silicon dangling bond with two Si neighbors and one O neighbor, near the interface between Si(001) and Al<sub>2</sub>O<sub>3</sub>, 0.6 Å into the Si from interface 2, the lower (001) face of Si against Al2O3, total charge 0, reaction: Si• + H2O → Si-OH + H by RPBE (remark: one path at one site in one model; a route with other bond changes is lower; the released atom ends up bonded, not free; not checked against measurements) => activation energy of the forward reaction 1.41 eV
O vacancy near the SiO<sub>2</sub>/Si(001) interface (model 2), 0.3 Å into the amorphous SiO2 from interface 1, total charge +1, reaction: among the atoms of Si-H-Si, a step that breaks Si-H and forms Si-Si and O-H by HSE (remark: one path at one site in one model; a more direct path may be much lower; not checked against measurements) => activation energy of the forward reaction 2.56 eV, E<sub>a</sub>,rev 1.67 eV
a Ga dangling bond (backed by three N) near the interface of Si3N4 on the polar faces of GaN, 0.6 Å into the GaN from interface 1, the Ga face, (0001), of GaN against Si3N4, total charge 0, reaction: Ga-H → bare Ga + H on a nearby anion by r²SCAN (remark: one path at one site in one model; not checked against measurements) => activation energy of the forward reaction 1.57 eV, E<sub>a</sub>,rev 0.28 eV, E<sub>FS</sub> − E<sub>IS</sub> 1.29 eV
regular gallium-oxygen bond near the interface of amorphous Al<sub>2</sub>O<sub>3</sub> on amorphous InGaZnO<sub>4</sub>, 1.1 Å into the amorphous InGaZnO4 from interface 2, total charge 0, reaction: Ga-O + H2 → Ga-H + H-O by RPBE (remark: one path at one site in one model; may include a change elsewhere in the stack; the bonds that change differ from those named; not checked against measurements) => activation energy of the forward reaction 0.68 eV, E<sub>a</sub>,rev 0.01 eV, E<sub>FS</sub> − E<sub>IS</sub> 0.67 eV
a regular Si-O bond near the interface of amorphous SiO2 on amorphous InGaZnO4 (model 2), 2.1 Å into the amorphous SiO2 from interface 1, total charge 0, reaction: Si-O + NH3 → Si-NH2 + H-O by RPBE (remark: one path at one site in one model; may include a change elsewhere in the stack; not checked against measurements) => activation energy of the forward reaction 1.80 eV, E<sub>a</sub>,rev 1.23 eV, E<sub>FS</sub> − E<sub>IS</sub> 0.57 eV
threefold-coordinated In atom (two As neighbors, one O neighbor, one dangling bond) near the HfO<sub>2</sub>/In-terminated InAs(001) interface, 0.3 Å into the InAs from interface 1, the upper cation-terminated (001) face of InAs against HfO2, total charge +1, reaction: In-H + H in a bond of the channel → bare In + H2 by r²SCAN (remark: one path at one site in one model; the bonds that change differ from those named; not checked against measurements) => activation energy of the forward reaction 0.74 eV, E<sub>a</sub>,rev 0.92 eV, E<sub>FS</sub> − E<sub>IS</sub> -0.18 eV
normal As-As bond close to the interface between Al<sub>2</sub>O<sub>3</sub> and the As-terminated GaAs(001) surface, 1.0 Å into the GaAs from interface 1, the upper As-terminated (001) face of GaAs against Al2O3, total charge 0, reaction: As-As + H2O → As-OH + H-As by r²SCAN+rVV10 (remark: one path at one site in one model; an end point may not be fully relaxed; more than one step, with one saddle converged; not checked against measurements) => activation energy of the forward reaction 1.63 eV, E<sub>a</sub>,rev 0.37 eV
regular Hf-O bond near the interface of HfO2 on Si(001), 1.7 Å into the amorphous HfO2 from interface 1, the upper (001) face of Si against HfO2, total charge 0, reaction: among the atoms of Hf-O + H2, a step that breaks Si-O and H-H and forms Si-H, O-Hf and O-H by HSE (remark: one path at one site in one model; a more direct path may be much lower; an end point may not be fully relaxed; more than one step, with one saddle converged; the path dips below its start; not checked against measurements) => activation energy of the forward reaction 2.27 eV
missing O atom near the interface of amorphous Al<sub>2</sub>O<sub>3</sub> with amorphous InGa<sub>3</sub>Zn<sub>2</sub>O<sub>8</sub>, 4.9 Å into the amorphous InGa3Zn2O8 from interface 1, total charge +1, reaction: H in the O vacancy → the vacancy + H on a nearby anion by HISS (remark: one path at one site in one model; not checked against measurements) => activation energy of the forward reaction 1.01 eV, E<sub>a</sub>,rev 0.58 eV, E<sub>FS</sub> − E<sub>IS</sub> 0.42 eV
an O vacancy near the interface of amorphous Al2O3 on amorphous InGaZn4O7, 6.4 Å into the amorphous InGaZn4O7 from interface 1, total charge +2, reaction: H in the O vacancy + H on a nearby anion → the vacancy + H2 by HSE (remark: one path at one site in one model; not checked against measurements) => activation energy of the forward reaction 1.22 eV
a Si dangling bond (backed by three O) near the interface of SiO2 on the polar faces of 4H-SiC, 4.6 Å into the amorphous SiO2 from interface 1, the Si face, (0001), of 4H-SiC against SiO2, total charge 0, reaction: Si-H → bare Si + H on a nearby anion by HISS (remark: one path at one site in one model; the same calculation in HSE06 missed its lab check) => activation energy of the forward reaction 4.01 eV, E<sub>a</sub>,rev 1.49 eV, E<sub>FS</sub> − E<sub>IS</sub> 2.52 eV
near-interface oxygen vacancy in the a-Al<sub>2</sub>O<sub>3</sub>/ZnO(11-20) stack, 0.5 Å into the amorphous Al2O3 from interface 1, total charge +1, reaction: H in the O vacancy → the vacancy + H on a nearby anion by HISS (remark: one path at one site in one model; not checked against measurements) => activation energy of the forward reaction 2.94 eV, E<sub>a</sub>,rev 0.75 eV, E<sub>FS</sub> − E<sub>IS</sub> 2.19 eV
regular homopolar Si-Si bond near the Si<sub>4</sub>O<sub>5</sub>N<sub>2</sub>/Si(001) interface, 1.0 Å into the Si from interface 1, total charge 0, reaction: Si-Si + NH3 → Si-NH2 + H-Si by HSE (remark: one path at one site in one model; not checked against measurements) => activation energy of the forward reaction 2.41 eV, E<sub>a</sub>,rev 1.67 eV, E<sub>FS</sub> − E<sub>IS</sub> 0.74 eV
near-interface regular oxygen atom, a-HfO<sub>2</sub> on a-In<sub>2</sub>O<sub>3</sub>, 6.5 Å into the amorphous In2O3 from interface 1, total charge +1, reaction: O-H → H on another O, sought towards the channel's middle by r²SCAN (remark: one path at one site in one model; may include a change elsewhere in the stack; the reactants have a lower arrangement; not checked against measurements) => activation energy of the forward reaction 0.50 eV
threefold-coordinated Si atom with one dangling bond and three C neighbours, near the interface between Al<sub>2</sub>O<sub>3</sub> and 4H-SiC(0001), 0.8 Å into the 4H-SiC from interface 1, the Si face, (0001), of 4H-SiC against Al2O3, total charge 0, reaction: Si• + HF → Si-F + H by r²SCAN+rVV10 (remark: one path at one site in one model; a route with other bond changes is lower; not checked against measurements) => activation energy of the forward reaction 0.89 eV, E<sub>a</sub>,rev 0.76 eV
Ge dangling bond with mixed back-bonding (two Si, one Ge) near SiO<sub>2</sub>-covered relaxed Si<sub>0.75</sub>Ge<sub>0.25</sub>(001), 1.4 Å into the Si0.75Ge0.25 from interface 1, total charge 0, reaction: Ge• + H2 → Ge-H + H by RPBE (remark: one path at one site in one model; the released atom ends up bonded, not free; the reactants have a lower arrangement; the same calculation in HSE06 missed its lab check) => activation energy of the forward reaction 1.38 eV, E<sub>FS</sub> − E<sub>IS</sub> 0.43 eV
•N=Si2 center near the Si<sub>3</sub>N<sub>4</sub> interface with polar Al<sub>0.25</sub>Ga<sub>0.75</sub>N surfaces, 1.8 Å into the amorphous Si3N4 from interface 2, the N face, (000-1), of Al0.25Ga0.75N against Si3N4, total charge 0, reaction: among the atoms of N• + H2, a step that breaks N-H and N-H and forms N-Si, N-H and Si-H by RPBE (remark: one path at one site in one model; a more direct path may be much lower; not checked against measurements) => activation energy of the forward reaction 1.95 eV
regular hafnium-oxygen bond near the interface of amorphous HfO<sub>2</sub> on amorphous InGa<sub>3</sub>Zn<sub>2</sub>O<sub>8</sub>, 1.7 Å into the amorphous HfO2 from interface 1, total charge 0, reaction: Hf-O + H2 → Hf-H + H-O by HISS (remark: one path at one site in one model; not checked against measurements) => activation energy of the forward reaction 1.37 eV, E<sub>a</sub>,rev 0.76 eV, E<sub>FS</sub> − E<sub>IS</sub> 0.61 eV
missing O atom near the interface of amorphous Al<sub>2</sub>O<sub>3</sub> with amorphous In<sub>3</sub>GaZn<sub>2</sub>O<sub>8</sub>, 1.3 Å into the amorphous Al2O3 from interface 1, total charge +1, reaction: H in the O vacancy → the vacancy + H on a nearby anion by HISS (remark: one path at one site in one model; an end point may not be fully relaxed; the reactants have a lower arrangement; not checked against measurements) => activation energy of the forward reaction 1.66 eV, E<sub>FS</sub> − E<sub>IS</sub> 0.49 eV
Si<sub>2</sub>N<sub>2</sub>O layer on Si(001), Si dangling bond (backed by three Si, a centre of the Pb family) near the interface, 0.8 Å into the Si from interface 1, total charge 0, reaction: Si-H → H in one of that atom's back bonds by r²SCAN (remark: one path at one site in one model; the same calculation in HSE06 missed its lab check) => activation energy of the forward reaction 1.68 eV
SiO2 on Si0.5Ge0.5(001) strained to Si, Si dangling bond (backed by two Si and one Ge, a model of the Pb1 centre) near the interface, 1.0 Å into the Si0.5Ge0.5 from interface 1, total charge 0, reaction: Si-H → bare Si + H in a nearby bond by r²SCAN (remark: one path at one site in one model; the same calculation in HSE06 missed its lab check) => activation energy of the forward reaction 2.57 eV, E<sub>a</sub>,rev 0.65 eV, E<sub>FS</sub> − E<sub>IS</sub> 1.92 eV
near-interface Ga dangling bond with three N back-bonds at SiO<sub>2</sub> on both polar faces of Al<sub>0.25</sub>Ga<sub>0.75</sub>N, 0.6 Å into the Al0.25Ga0.75N from interface 1, the metal face, (0001), of Al0.25Ga0.75N against SiO2, total charge 0, reaction: Ga• + H2O → Ga-OH + H by LC-ωPBE (remark: one path at one site in one model; the released atom ends up bonded, not free; an end point may not be fully relaxed; may include a change elsewhere in the stack; more than one step, with one saddle converged; the reactants have a lower arrangement; no saddle lies above both ends; not checked against measurements) => activation energy of the forward reaction 1.94 eV
near-interface V_O, a-Al<sub>2</sub>O<sub>3</sub> on bixbyite In<sub>2</sub>O<sub>3</sub>(001), 4.7 Å into the bixbyite In2O3 from interface 1, total charge +1, reaction: H in the O vacancy → the vacancy + H on a nearby anion by r²SCAN (remark: one path at one site in one model; not checked against measurements) => activation energy of the forward reaction 1.58 eV, E<sub>a</sub>,rev 0.80 eV, E<sub>FS</sub> − E<sub>IS</sub> 0.78 eV
an O vacancy near the interface of Al2O3 on cation-terminated In0.5Ga0.5As(001), 0.1 Å into the In0.5Ga0.5As from interface 1, the upper cation-terminated (001) face of In0.5Ga0.5As against Al2O3, total charge 0, reaction: the O vacancy + H2 → 2 H on its cations by HSE (remark: one path at one site in one model; an end point may not be fully relaxed; not checked against measurements) => activation energy of the forward reaction 2.02 eV, E<sub>a</sub>,rev 0.84 eV, E<sub>FS</sub> − E<sub>IS</sub> 1.19 eV
a Ge dangling bond (backed by three Ge) near the interface of Al2O3 on Ge(001), 0.7 Å into the Ge from interface 1, the upper (001) face of Ge against Al2O3, total charge 0, reaction: Ge• + H2O → Ge-OH + H by RPBE (remark: one path at one site in one model; the released atom ends up bonded, not free; the start is hardly a minimum; not checked against measurements) => activation energy of the forward reaction 0.01 eV
V_N defect in the interface region of Al<sub>2</sub>O<sub>3</sub> on GaN(0001), 1.5 Å into the GaN from interface 1, the Ga face, (0001), of GaN against Al2O3, total charge +1, reaction: the N vacancy + H2 → 2 H on its cations by HSE (remark: one path at one site in one model; not checked against measurements) => activation energy of the forward reaction 0.86 eV, E<sub>a</sub>,rev 1.81 eV, E<sub>FS</sub> − E<sub>IS</sub> -0.95 eV
an O vacancy near the interface of amorphous ZrO2 on amorphous Al2O3, 0.1 Å into the amorphous Al2O3 from interface 1, total charge +1, reaction: H in the O vacancy → the vacancy + H on a nearby anion by HSE (remark: one path at one site in one model; not checked against measurements) => activation energy of the forward reaction 2.10 eV, E<sub>a</sub>,rev 0.12 eV, E<sub>FS</sub> − E<sub>IS</sub> 1.98 eV
an O vacancy near the interface of amorphous HfO2 on amorphous In3GaZn2O8, 2.9 Å into the amorphous In3GaZn2O8 from interface 1, total charge +2, reaction: H in the O vacancy + H on a nearby anion → the vacancy + H2 by r²SCAN (remark: one path at one site in one model; an end point may not be fully relaxed; more than one step, with one saddle converged; not checked against measurements) => activation energy of the forward reaction 0.74 eV, E<sub>a</sub>,rev 0.51 eV
missing O atom near the interface of amorphous HfO<sub>2</sub> with amorphous SiO<sub>2</sub>, 1.2 Å into the amorphous HfO2 from interface 1, total charge +1, reaction: H in the O vacancy → the vacancy + H on a nearby anion by HSE (remark: one path at one site in one model; not checked against measurements) => activation energy of the forward reaction 2.98 eV
missing O atom near the interface of amorphous HfO<sub>2</sub> with amorphous InGaZnO<sub>4</sub>, 6.7 Å into the amorphous InGaZnO4 from interface 2, total charge 0, reaction: the O vacancy + H2 → 2 H on its cations by HISS (remark: one path at one site in one model; may include a change elsewhere in the stack; the reactants have a lower arrangement; not checked against measurements) => activation energy of the forward reaction 0.72 eV
near-interface Ge dangling bond backed by three O, GeO<sub>2</sub> on Ge(001), 3.7 Å into the amorphous GeO2 from interface 2, total charge 0, reaction: Ge• + H2 → Ge-H + H by HISS (remark: one path at one site in one model; not checked against measurements) => activation energy of the forward reaction 1.11 eV, E<sub>a</sub>,rev 0.25 eV, E<sub>FS</sub> − E<sub>IS</sub> 0.86 eV
missing O atom near the interface of amorphous HfO<sub>2</sub> with amorphous Al<sub>2</sub>O<sub>3</sub>, 5.5 Å into the amorphous HfO2 from interface 1, total charge +2, reaction: H in the O vacancy + H on a nearby anion → the vacancy + H2 by r²SCAN (remark: one path at one site in one model; the reactants have a lower arrangement; not checked against measurements) => activation energy of the forward reaction 0.17 eV, E<sub>FS</sub> − E<sub>IS</sub> -0.06 eV